| compound | symmetry | system | method | remark | theoretical band gap [eV] |
|---|---|---|---|---|---|
| Mg$_{2}$Sc$_{2}$Zr(001) surface | I4/mmm | 11.0 Å film | HSE06 hybrid DFT | - | 0.00 |
| WCo$_{4}$Al | P$\bar{3}$m1 | - | HISS | - | 0.00 |
| Mg2NiSi | P63/mmc | (11-20) surface, 4.1 Å film | MS-PBEl | - | 0.00 |
| Ti$_{2}$AgCu$_{3}$ | P3m1 | - | DFT-LDA | - | 0.00 |
| Mg$_{2}$RuH$_{6}$(111) surface | Fm$\bar{3}$m | 15.2 Å film | HSE06 hybrid DFT | - | 4.49 |
| Na$_{2}$TlNbO$_{4}$(100) surface | I$\bar{4}$2m | 5.9 Å film | r2SCAN meta-GGA | - | 3.26 |
| Nb3Ir4Zn | P4/mmm | (110) surface, 10.1 Å film | HSE12 | - | 0.00 |
| Cu$_{2}$Ge$_{3}$O$_{8}$(100) surface | C2/m | 9.6 Å film | HSE06 hybrid DFT | not the ground state | 2.88 |
| ordered Ge$_{0.75}$Si$_{0.25}$(110) surface | I$\bar{4}$2d | 7.9 Å film, hydrogen-capped | HSE06 hybrid DFT | - | 1.80 |
| Pb2SSe | - | sheet | r2SCAN meta-GGA | - | 1.86 |
| PtAg$_{3}$(100) surface | I4/mmm | 4.0 Å film | r2SCAN meta-GGA | - | 0.00 |
| Ca$_{2}$Cr$_{3}$O$_{8}$(110) surface | C2/m | 10.2 Å film | HSE06 hybrid DFT | doubtful: the cells may be in different spin or electronic states, so their differences needn't come from the stated change | 1.31 |
| PdGeBi(001) surface | C2/m | 15.0 Å film | HISS | - | 0.00 |
| HfZrTiTe$_{3}$Se$_{3}$ | Cm | - | optPBE-vdW | - | 0.00 |
| CaAu$_{2}$Si$_{2}$ | - | slab cut parallel to the (100) plane, about 11 Å thick, with Ag for the outermost Au | DFT (PBEsol) | - | 0.00 |
| ZrIn$_{2}$ | - | slab cut parallel to the (001) plane, about 14 Å thick, with Zn for the outermost In | HISS | - | 0.00 |
| K2GeF6 | Fm-3m | (110) surface, 11.6 Å film | HISS | - | 9.72 |
| MgSc$_{2}$Ir(110) surface | P4/mmm | 4.4 Å film | HSE03 | - | 0.00 |
| Mn$_{3}$Ni$_{2}$ | P4/mmm | - | DFT (PBEsol) | doubtful | 0.00 |
| Ti$_{2}$WSi$_{2}$(101) surface | P4/mbm | 10.6 Å film | r²SCAN+SOC | - | 0.00 |
| Ac$_{4}$Cu$_{4}$O$_{4}$SeS$_{3}$ | I4mm | - | HSE06 hybrid DFT | - | 2.70 |
| Au$_{3}$Sb$_{2}$(010) surface | Ibam | 5.7 Å film | r2SCAN meta-GGA | - | 0.00 |
| Mg2C | Fm-3m | - | LDA (VWN) | - | 0.77 |
| Rb$_{2}$NaZrOF$_{5}$ | I4mm | - | HSE06 hybrid DFT | - | 6.90 |